compound & space group & system & theory & remark & change in volume [%] \\
\hline
CuInO2 & P4mm, tetragonal & pressure: 8 GPa & DFT-PBE & doubtful & -12.27 \\
Na2CuCl3 & P-3m1, trigonal & pressure: 12 GPa & DFT-PBEsol & - & -17.80 \\
HfSn3Se8 & P-4m2, tetragonal & pressure: 2 GPa & PBE+D3(BJ) & - & -3.925 \\
TiSnSi2O8 & P3, trigonal & pressure: 4.5 GPa & DFT-PBEsol & - & -11.93 \\
Al2AsSb & P4/mmm, tetragonal & pressure: 4 GPa & DFT-r2SCAN & - & -4.700 \\
TiBiSc2O6 & R32, rhombohedral & pressure: 4 GPa & DFT-PBE & - & -3.193 \\
SrAl2ZrO6 & R32, rhombohedral & pressure: 3 GPa & DFT-PBE & - & -1.694 \\
RuWO5 & I4mm, tetragonal & pressure: 1.5 GPa & DFT-PBEsol & - & -1.332 \\
Ti2MoN3 & I4/mmm, tetragonal & pressure: 16 GPa & DFT-PBEsol & - & -4.431 \\
Rb2FBr & P4/mbm & at 2 GPa & DFT-PBE & - & -11.08 \\
hcp Os & - & pressure: 2 GPa & DFT-PBE & - & -0.486 \\
TeMoO6 & P4/mmm, tetragonal & pressure: 3 GPa & DFT-PBEsol & - & -1.520 \\
Ag3AsSe3 & R3c & at 1.5 GPa & DFT-r2SCAN & - & -4.631 \\
Ti5Te4 & I4/m, tetragonal & pressure: 8 GPa & DFT-PBE & - & -8.812 \\
TiTa2Co9 & P4/mmm, tetragonal & pressure: 10 GPa & DFT-PBEsol & - & -3.465 \\
Si4C3Ge & P3m1 & at 3 GPa & rev-vdW-DF2 & - & -4.004 \\
NbMoS3Se & P3m1 & at 2 GPa & r2SCAN+D3(BJ) & - & -3.766 \\
RuNiSi4 & R-3m, rhombohedral & pressure: 3 GPa & DFT-PBEsol & - & -1.744 \\
hcp Re & P63/mmc & at 5 GPa & DFT-r2SCAN & - & -1.211 \\
BaCaZr2O6 & P4/mmm, tetragonal & pressure: 8 GPa & DFT-PBE & - & -4.641 \\
Mg5Zn3S8 & R3m, rhombohedral & pressure: 10 GPa & DFT-PBE & - & -9.871 \\
AlB2N3 & P3m1, trigonal & pressure: 1 GPa & rev-vdW-DF2 & - & -6.368 \\
HfNbN2 & P-6m2, hexagonal & pressure: 15 GPa & DFT-PBEsol & - & -4.315 \\
hexagonal Nb5Si3 & - & pressure: 4 GPa & DFT-PBE & - & -2.040 \\
WReS4 & P-6m2 & at 4 GPa & rev-vdW-DF2 & - & -6.849 \\
In2B3N3As2 & R3m, rhombohedral & pressure: 4.5 GPa & r2SCAN+rVV10 & - & -4.703 \\
alpha-Zr & P6_3/mmc, hexagonal & pressure: 2 GPa & DFT-PBEsol & - & -1.950 \\
AuCuGa2O4 & P-6m2 & at 3 GPa & DFT-PBEsol & - & -1.743 \\
RuFeAl2 & P4/mmm, tetragonal & pressure: 4 GPa & DFT-PBE & - & -2.110 \\
Ba2Hf2Se3Te3 & P-6m2, hexagonal & pressure: 4 GPa & DFT-PBE & - & -9.456 \\
SrYGaO4 & I4mm, tetragonal & pressure: 8 GPa & DFT-PBE & - & -4.997 \\
Pb2TiNbO6 & P4/mmm, tetragonal & pressure: 2.5 GPa & DFT-PBEsol & - & -1.274 \\